Relaxed structures from a DFT study of gaseous Co(CO)(NO)(NMe3); name: carbonyl(nitrosyl)(trimethylamine)cobalt

They can include metastable forms and fragments. An ion may have rearranged or come apart. Learned potentials proposed many of the starting structures.

The neutral form of Co(CO)(NO)(NMe3) (4 C, 1 Co, 9 H, 2 N and 2 O atoms, singlet), relaxed in ωB97X-D3(BJ):
18
pbc="F F F"
Co -1.016 -1.095 0.655
C -1.306 -2.402 -0.533
O -1.577 -3.298 -1.197
N -1.743 -1.094 2.207
O -2.312 -1.23 3.237
C 1.57 -0.302 -0.462
N 0.287 0.342 -0.14
C -0.312 0.911 -1.357
C 0.495 1.404 0.86
H 2.294 0.435 -0.86
H 1.991 -0.76 0.444
H 1.41 -1.089 -1.211
H 0.338 1.695 -1.789
H -0.46 0.116 -2.101
H -1.29 1.352 -1.116
H 0.921 0.968 1.774
H -0.47 1.863 1.114
H 1.18 2.184 0.475

The cation of Co(CO)(NO)(NMe3) (4 C, 1 Co, 9 H, 2 N and 2 O atoms, charge +1, doublet), relaxed in ωB97X-D3(BJ):
18
pbc="F F F"
Co -1.272 -0.284 0.817
C -3.009 0.219 1.481
O -4.018 0.526 1.87
N -0.813 -1.679 1.925
O -0.311 -1.834 2.942
C 0.951 -1.132 -0.901
N 0.313 0.098 -0.376
C -0.187 0.919 -1.509
C 1.297 0.879 0.411
H 1.786 -0.874 -1.574
H 1.339 -1.733 -0.067
H 0.213 -1.725 -1.459
H 0.644 1.2 -2.178
H -0.924 0.345 -2.088
H -0.656 1.838 -1.128
H 1.671 0.271 1.247
H 0.822 1.789 0.808
H 2.151 1.177 -0.221

The anion of Co(CO)(NO)(NMe3) (4 C, 1 Co, 9 H, 2 N and 2 O atoms, charge -1, doublet), relaxed in ωB97X-D3(BJ):
18
pbc="F F F"
Co -1.174 -1.386 0.512
C -2.07 -1.796 -0.917
O -2.663 -2.048 -1.916
N -0.627 -1.433 2.241
O 0.01 -1.123 3.241
C 1.546 -0.231 0.143
N 0.191 0.239 -0.129
C 0.018 0.547 -1.543
C -0.131 1.395 0.702
H 2.305 0.538 -0.123
H 1.636 -0.482 1.21
H 1.735 -1.143 -0.442
H 0.7 1.363 -1.872
H 0.215 -0.355 -2.139
H -1.023 0.847 -1.727
H -0.019 1.123 1.761
H -1.178 1.684 0.529
H 0.529 2.261 0.469

The neutral form of Co(NO)(NMe3) (3 C, 1 Co, 9 H, 2 N and 1 O atoms, singlet), relaxed in ωB97X-D3(BJ):
16
pbc="F F F"
Co 0.746 -0.605 1.503
N 1.447 -1.188 2.943
O 1.935 -1.596 3.953
C -1.23 0.961 0.143
N -0.096 0.082 -0.2
C -0.575 -1.065 -0.996
C 0.91 0.84 -0.97
H -1.97 0.398 0.729
H -1.712 1.347 -0.775
H -0.873 1.806 0.747
H -1.043 -0.715 -1.936
H 0.269 -1.726 -1.238
H -1.312 -1.636 -0.416
H 1.275 1.684 -0.37
H 1.76 0.187 -1.211
H 0.469 1.225 -1.908

The cation of Co(NO)(NMe3) (3 C, 1 Co, 9 H, 2 N and 1 O atoms, charge +1, doublet), relaxed in ωB97X-D3(BJ):
16
pbc="F F F"
Co 0.846 -0.676 1.434
N 1.312 -1.109 3.009
O 1.598 -1.382 4.077
C -1.188 0.938 0.167
N -0.053 0.052 -0.202
C -0.557 -1.087 -1.016
C 0.944 0.826 -0.991
H -1.928 0.373 0.75
H -1.671 1.329 -0.745
H -0.823 1.783 0.767
H -1.042 -0.711 -1.932
H 0.277 -1.743 -1.303
H -1.294 -1.661 -0.437
H 1.319 1.669 -0.394
H 1.784 0.177 -1.277
H 0.476 1.222 -1.907

The anion of Co(NO)(NMe3) (3 C, 1 Co, 9 H, 2 N and 1 O atoms, charge -1, doublet), relaxed in ωB97X-D3(BJ):
16
pbc="F F F"
Co 1.784 0.295 1.185
N 1.098 -0.559 2.645
O 0.114 -1.151 3.086
C -0.963 0.808 0.417
N 0.181 0.17 -0.24
C -0.073 -1.264 -0.402
C 0.441 0.794 -1.536
H -1.134 0.327 1.39
H -1.88 0.729 -0.205
H -0.736 1.871 0.587
H -0.948 -1.445 -1.064
H 0.815 -1.742 -0.843
H -0.258 -1.71 0.585
H 0.667 1.86 -1.391
H 1.323 0.328 -1.997
H -0.432 0.69 -2.218
